type-A NiSi<sub>2</sub>/Si interface with 1/3 ML of In in plane 2 and a doping concentration of 2.5 × 10²⁰ cm⁻³ | PBEsol interface lineup with HSE06 bulk band edges including spin-orbit coupling | n-type SBH: 0.816 eV
Hg2PCl2 [P21/c] | r²SCAN | cell volume per atom: 24.5 Å³ per atom
PdInSn (1 1 1) [F-43m, #216] | learned potential, on a structure that it relaxed and DFT didn't | hydrogen adsorption energy predicted by a machine-learning interatomic potential on a structure optimised by the potential rather than by DFT: 0.13 eV | chlorine adsorption energy predicted by a machine-learning interatomic potential on a structure optimised by the potential rather than by DFT: -0.89 eV | adsorption energy of CH<sub>3</sub> predicted by a machine-learned interatomic potential on its own optimized structure, with no DFT optimization: 0.68 eV
NdCuO<sub>2</sub> [P6<sub>3</sub>/mmc, #194] | r²SCAN | heat of formation: -2.44 eV atom⁻¹
Sr2HfO4 [Pbca] | r²SCAN | crystallographic density D<sub>x</sub>: 6.51 g cm⁻³ | E<sub>compound</sub> − E<sub>competing</sub> phases: 13 meV per atom | cohesive energy per atom: 6.49 eV atom⁻¹
Zr<sub>2</sub>AlGe [Amm2, #38] | LDA | crystallographic density D<sub>x</sub>: 6.39 g cm⁻³ | electronic DOS g(E<sub>F</sub>): 0.47 per eV per atom
Sm<sub>3</sub>Sc<sub>3</sub>Pd<sub>2</sub>Ag [P-62m, #189] | r²SCAN | heat of formation: -0.46 eV atom⁻¹
ThZrIr<sub>2</sub>Sb<sub>2</sub> [P2<sub>1</sub>/m, #11] | r2SCAN+D4 | cell volume per atom: 21.1 Å³ per atom
CsPt<sub>4</sub>P<sub>3</sub> (0 0 1) [P4/mmm, #123] | r2SCAN+rVV10 | surface energy γ: 0.66 J m-2
potassium hexafluorosilicate [R-3m, #166] | an estimate of Eu²⁺'s light (r2SCAN+U ΔSCF and a learned potential's force constants, scaled to measurement) | estimated E<sub>em</sub>(Eu²⁺, 5d → 4f): 3.61 eV
UCu4Al8 [I4/mmm] | r²SCAN | maximum atomic magnetic moment μ<sub>max</sub>: 2.47 Bohr magnetons | volume magnetization μ<sub>0M</sub>: 0.00 T | absolute spin polarisation at the Fermi level: 0.0 % | energy change from FM to the most stable non-FM ordering: -24 meV per magnetic atom
TiN gate on the HfO<sub>2</sub>/SiO<sub>2</sub> dielectric bilayer (2.1 nm/0.4 nm) with 3 O-plane and 4 contact-plane sites unoccupied and a cap plane containing 2 aluminum and 1 zirconium atoms | PBEsol interface line-up with HSE06 oxide band edges | effective work function: 5.20 eV
V<sub>2</sub>CN [R-3m, #166] | r2SCAN+rVV10 | crystallographic density D<sub>x</sub>: 6.05 g cm⁻³ | E<sub>compound</sub> − E<sub>competing</sub> phases: 113 meV per atom | cohesive energy per atom: 6.51 eV atom⁻¹ | electronic DOS g(E<sub>F</sub>): 0.44 per eV per atom
CaInAlTe<sub>4</sub> [P4/nbm, #125] | HSE | theoretical E<sub>g</sub>^dir: 1.55 eV
Li<sub>2</sub>CdSiS<sub>4</sub> [I-42m, #121] | GW (G₀W₀@r2SCAN) | theoretical band-gap energy: 4.55 eV [lab value: Li2CdSiS4 (orthorhombic, Pmn21): band gap = 3.76 eV]
BaThSc2Si2 [P4/nmm] | r²SCAN | heat of formation: -0.56 eV atom⁻¹
RhBO<sub>3</sub> [R-3c, #167] | r²SCAN | cell volume per atom: 9.0 Å³ per atom
ErBiO<sub>3</sub> [Pnma, #62] | a learned potential, on slabs that it relaxed and DFT didn't | mean surface energy γ of the equilibrium morphology (slabs relaxed by ML force field, not by DFT): 0.73 J m-2 | relative area of the predominant {hkl} family on the equilibrium crystal shape (ECS), from MLIP-optimized slabs without DFT reoptimization: 42 % | equilibrium morphology flatness from MLFF-optimised slabs without DFT re-optimisation: 1.84 | equilibrium crystal shape (ECS) elongation from MLFF-relaxed slabs without DFT relaxation: 1.2 | equilibrium morphology sphericity (slabs optimised by ML potential, not by DFT): 0.85
tricalcium phosphate [R-3m, #166] | r2SCAN+rVV10 | heat of formation: -3.19 eV atom⁻¹ [lab value: Ca3(PO4)2 (β (low-temperature form), R3c): formation enthalpy = -984.9 kcal/mol (298 K)]
Li<sub>2</sub>SnS<sub>3</sub> [C2/c, #15] | a fit to the RPA's screening (on r2SCAN's bands) | screening parameter μ: 1.28 Å⁻¹
K1 P3 Zn4 [R-3m, No. 166] | r2SCAN+rVV10 | net spin moment: 0.00 μ_B/atom
Sr–O in 400 nm of Ga18In18N36, doped to 3e16 cm⁻³ | VASP (PBE+U) | transition level referenced to the VBM: 0.3481 eV | open circuit voltage (Voc): 1.31 V
BaPuN2 [R-3m] | r²SCAN | cell volume per atom: 17.9 Å³ per atom
Al<sub>3</sub>BAs<sub>4</sub>O<sub>16</sub> [I-4, #82] | GW (G₀W₀@r2SCAN) | theoretical band-gap energy: 8.36 eV
Zn- and S-doped GaAs (N_Zn = 10^19.3 cm⁻³, N_S = 10^17.3 cm⁻³, T<sub>growth</sub> = 1000 °C, anion share = 0.68) | Our DFT code (r2SCAN) (remark: in holes, at the solubility limit) | log₁₀ of the upper limit on doping in cm⁻³: 20.82
Rb<sub>3</sub>TlAs<sub>2</sub> (1 0 1) [Ibam, #72] | r2SCAN+rVV10 | surface energy γ: 0.34 J m-2
CsSrHfF7 [Imma], no spin | r²SCAN | cell volume per atom: 18.5 Å³ per atom
Ru<sub>2</sub>Rh<sub>5</sub>Sn [P4/mmm, #123] | r²SCAN | net spin moment: 0.00 μ_B/atom
K<sub>2</sub>CuRhCl<sub>6</sub> [C2/m, #12] | rev-vdW-DF2 | cell volume per atom: 24.0 Å³ per atom
Ba<sub>4</sub>Ge<sub>4</sub>H [Pmc2<sub>1</sub>, #26] | r2SCAN+rVV10 | net spin moment: 0.00 μ_B/atom
Ba<sub>2</sub>PtGe<sub>3</sub> (20-21) [P6/mmm, #191] | r²SCAN | workfunction: 3.14 eV
LaThGeAs [P4/mmm, #123] | r²SCAN | crystallographic density D<sub>x</sub>: 7.45 g cm⁻³ | E<sub>compound</sub> − E<sub>competing</sub> phases: 20 meV per atom | cohesive energy per atom: 5.51 eV atom⁻¹ | electronic DOS g(E<sub>F</sub>): 0.14 per eV per atom